According to r2SCAN + a Boltzmann size-effect model, L10 PtCd ((100) top surface, current along [010], single crystal with fully diffuse surfaces) (remark: not checked against measurements; its bulk resistivity comes from a calculation that missed its lab check) has a thin-film resistivity at 295 K and 5 nm thickness of 21.8 micro-ohm cm, a thin-film resistivity at 295 K and 10 nm thickness of 13.3 micro-ohm cm and a thin-film resistivity at 295 K and 20 nm thickness of 8.79 micro-ohm cm.
At the r2SCAN + a Boltzmann size-effect model level, Ru ((10-10) top surface, current along [-12-10], single crystal with fully diffuse surfaces) shows a thin-film resistivity at 295 K and 5 nm thickness of 11.1 micro-ohm cm, a thin-film resistivity at 295 K and 10 nm thickness of 9.25 micro-ohm cm and a thin-film resistivity at 295 K and 20 nm thickness of 8.12 micro-ohm cm.
According to r2SCAN + a Boltzmann size-effect model, A15 Mo3Sn in Pm-3n ((110) top surface, current along [001], single crystal with fully diffuse surfaces) (remark: not checked against measurements; its bulk resistivity comes from a calculation that missed its lab check) has a thin-film resistivity at 295 K and 5 nm thickness of 27.1 micro-ohm cm, a thin-film resistivity at 295 K and 10 nm thickness of 22.3 micro-ohm cm and a thin-film resistivity at 295 K and 20 nm thickness of 19.8 micro-ohm cm.
At the r2SCAN + a Boltzmann size-effect model level, NbS in P-6m2 (averaged over orientations, single crystal with fully diffuse surfaces) (remark: not checked against measurements; its bulk resistivity comes from a calculation that missed its lab check) shows a thin-film resistivity at 295 K and 5 nm thickness of 28.2 micro-ohm cm, a thin-film resistivity at 295 K and 10 nm thickness of 23.8 micro-ohm cm, a thin-film resistivity at 295 K and 20 nm thickness of 21.7 micro-ohm cm and a thin-film resistivity at 295 K and 50 nm thickness of 20.5 micro-ohm cm.
At the r2SCAN + a Boltzmann size-effect model level, D03 Cu3Al ((110) top surface, current in that plane and perpendicular to [1-10], single crystal with fully diffuse surfaces) (remark: not checked against measurements; its bulk resistivity comes from a calculation that missed its lab check; the phonons aren't converged; the lattice has imaginary phonons at 295 K in one or more functionals) shows a thin-film resistivity at 295 K and 5 nm thickness of 8.54 micro-ohm cm, a thin-film resistivity at 295 K and 10 nm thickness of 6.74 micro-ohm cm and a thin-film resistivity at 295 K and 20 nm thickness of 5.62 micro-ohm cm.
At the r2SCAN + a Boltzmann size-effect model level, Cu3Sn in P6_3/mmc ((10-11) top surface, current along [-12-10], single crystal with fully diffuse surfaces) (remark: not checked against measurements; its bulk resistivity comes from a calculation that missed its lab check) shows a thin-film resistivity at 295 K and 5 nm thickness of 16.0 micro-ohm cm, a thin-film resistivity at 295 K and 10 nm thickness of 12.0 micro-ohm cm and a thin-film resistivity at 295 K and 20 nm thickness of 9.83 micro-ohm cm.
At the r2SCAN + a Boltzmann size-effect model level, B2 RuAl ((110) top surface, current along [001], single crystal with fully diffuse surfaces) (remark: not checked against measurements; its bulk resistivity comes from a calculation that missed its lab check) shows a thin-film resistivity at 295 K and 5 nm thickness of 10.7 micro-ohm cm, a thin-film resistivity at 295 K and 10 nm thickness of 8.69 micro-ohm cm and a thin-film resistivity at 295 K and 20 nm thickness of 7.64 micro-ohm cm.
At the r2SCAN + a Boltzmann size-effect model level, A15 Mo3Si in Pm-3n ((001) top surface, current in that plane and perpendicular to [100], single crystal with fully diffuse surfaces) (remark: not checked against measurements; its bulk resistivity comes from a calculation that missed its lab check) shows a thin-film resistivity at 295 K and 5 nm thickness of 23.2 micro-ohm cm, a thin-film resistivity at 295 K and 10 nm thickness of 18.0 micro-ohm cm and a thin-film resistivity at 295 K and 20 nm thickness of 15.3 micro-ohm cm.